DFT results

We ran HSEsol on Zr5VC6 [P-3m1] and found that its calculated band-gap energy is 0.00 eV.
When SnGe₄C [I4̄m2] (biaxial ε∥ = -0.75%, (001) plane) is calculated with DFT (PBEsol), the strain energy per atom is 0.887 meV atom⁻¹ and the ⟨σ∥⟩ (tension positive) is -0.863 GPa.
When Ti₂Sn [P6₃/mmc] is calculated with r2SCAN meta-GGA (remark: without LO-TO splitting), the top zone-centre optical mode is 285 1/cm.
When Ga₂BP₃ [Cmc2₁] ([010] axis strained by +1.5%, remaining dimensions unchanged) is calculated with MS0, the strain energy per atom is 2.815 meV atom⁻¹ and the uniaxial stress (tension positive) is 3.160 GPa.
We ran r2SCAN meta-GGA on TaNbAsP [Pmm2] (-2% biaxial strain in the (001) plane) (remark: without LO-TO splitting) and found that its top zone-centre optical mode is 394 1/cm.
We ran vdW-DF-cx on LaSbO₄ [I4₁/a] and found that its volume is 14.3 A^3/atom.
We ran r2SCAN meta-GGA on LaRh₂Zn₃ [P6/mmm] and found that its a is 5.432 Å, its unit cell dimension c is 4.098 Å, its mass density is 8.576 g/cm³, its average nearest-neighbor distance is 2.673 Å, its shortest bond length from Rh to its first coordination sphere is 2.580 Å and its longest Rh bond length in the first coordination shell is 2.580 Å.
We ran MS-PBEl on La₂ScInO₆ [R3̄] (keeping the La₂AlInO₆ lattice) and found that its calculated band-gap energy is 4.86 eV.
We ran PET-OMat-S (machine-learned potential) on Zr₄N [Pm3̄m] and found that its formation energy from the elements is -0.75 eV/atom.
We ran r2SCAN meta-GGA on Rb₂SrSnS₄ [I4̄2m] (remark: doubtful) and found that its directionally averaged hole effective mass (harmonic mean) is 2.161 m_0.
We ran HSE06 hybrid DFT on Nb₃Pd [Pm3̄n] and found that its DOS near EF (about ±0.2 eV) is 0.637 states/eV per atom.
When Ba₂BiTaO₆ [C2/m] ((100)-plane biaxial strain: +3%, cell clamped out of plane) is calculated with DFT (PBEsol) (remark: without LO-TO splitting), the top zone-centre optical mode is 711 1/cm.
We ran DFT (PBEsol) on CaAgAs [P63mc] and found that its G_VRH is 33.43 GPa, its modulus of elasticity (Hill average) is 84.57 GPa, its C11 is 137.2 GPa, its C12 is 66.48 GPa, its C13 is 35.84 GPa and its C33 is 57.76 GPa.
We ran DFT (PBEsol) on Li₆AsSb [P6̄m2] and found that its directionally averaged hole effective mass (harmonic mean) is 0.408 m_0, its G_VRH is 26.93 GPa, its modulus of elasticity (Hill average) is 63.34 GPa, its C11 is 80.83 GPa and its C12 is 19.23 GPa.
When ZrAuZn₄ [P6/mmm] (biaxial ε∥ = +1.6%, (112̄0) plane) is calculated with DFT-LDA, the calculated band-gap energy is 0.00 eV.
We ran r2SCAN meta-GGA on Sr2Fe2OS2Cl2 [I4/mmm] (+2% uniaxial strain along [001], other dimensions held) and found that its average nearest-neighbor distance is 2.579 Å, its shortest bond length from S to its first coordination sphere is 2.675 Å and its longest S bond length in the first coordination shell is 2.675 Å.
We ran DFT (PBEsol) on Ta₅Nb₃ [P4/mmm] and found that its calculated band-gap energy is 0.00 eV.
When RhGaS [Pmn2₁] (-1% uniaxial strain parallel to [010]) is calculated with PET-MAD-S 1.6 (machine-learned potential) (remark: without LO-TO splitting), the top zone-centre optical mode is 386 1/cm.
When GaAlP₂ [R3m] (4.5 GPa) is calculated with PBEsol on HSE06 bands + spin-orbit coupling, the electron mobility averaged over all directions at 300 K is 378.6 cm2/V·s, the basal-plane electron mobility at 300 K is 357.6 cm2/V·s, the electron mobility along the c axis at 300 K is 420.6 cm2/V·s, the direction-averaged hole drift mobility at 300 K is 174.8 cm2/V·s, the mobility of holes parallel to the basal plane at T = 300 K is 191.3 cm2/V·s and the hole drift mobility μp (∥ c, T = 300 K) is 141.6 cm2/V·s.
We ran r2SCAN meta-GGA on VCrIr₃Mn₃ [P6̄m2] (remark: doubtful: a missing or small moment may come from starting with too little spin, or none) and found that its average nearest-neighbor distance is 2.537 Å, its a is 5.269 Å, its unit cell dimension c is 4.128 Å and its average of the 12 shortest interatomic distances from the Mn site is 2.599 Å.
When KIrS₂ [P6₃/mmc] is calculated with DFT (PBEsol), the θD^el is 315.0 K.
We ran PET-OMat-S (machine-learned potential) on rutile SnO₂ [P4₂/mnm] (-0.8% uniaxial strain parallel to [110]) and found that its strain energy per atom is 0.771 meV atom⁻¹ and its uniaxial stress (tension positive) is -2.450 GPa.
We ran AM05+SOC on HfCu₃ [Pm3̄m] and found that its calculated band-gap energy is 0.00 eV.
When CdHgZn2S4 [Cm] (at 2 GPa) is calculated with MS0, the calculated Eg (direct) is 1.423 eV.
When ScFBrI [R3m] is calculated with DFT-LDA, the calculated band-gap energy is 1.53 eV.
We ran PET-MAD-S 1.6 (machine-learned potential) on wurtzite BeS [P6₃mc] and found that its volume is 14.5 A^3/atom.
We ran PET-OMAD-S (machine-learned potential) on SrYAl₄ [F4̄3m] and found that its formation energy from the elements is -0.37 eV/atom.
When Na₂MoO₂Te₂ [C2/c] is calculated with HSE06 hybrid DFT, the lowest optical phonon frequency at Γ (imaginary shown as negative) is 28.60 1/cm.
When Rh₂Ni₂Mg₃In [Fmmm] (biaxial ε∥ = -3%, (100) plane) is calculated with r2SCAN meta-GGA, the a is 6.479 Å, the unit-cell parameter b is 8.322 Å, the unit cell dimension c is 8.447 Å, the mass density is 7.451 g/cm³, the average nearest-neighbor distance is 2.637 Å and the shortest bond length from Rh to its first coordination sphere is 2.637 Å.
We ran r2SCAN meta-GGA on Co₂In₃ [P3̄m1] and found that its lowest optical phonon frequency at Γ (imaginary shown as negative) is 93.50 1/cm.
When Zr2NiP [Amm2] is calculated with PET-OMat-S (machine-learned potential), the incompressibility is 150 GPa.
We ran DFT-LDA on B₂PSb [R3m] and found that its lowest optical phonon frequency at Γ (imaginary shown as negative) is 86.84 1/cm.